Computed values

monoclinic HfN4Nb2Ti (No. 10); DFT (PBE); heat of formation -1.39 eV/atom
rhombohedral scandium orthoaluminate (No. 161); DFT (PBE); heat of formation -3.23 eV/atom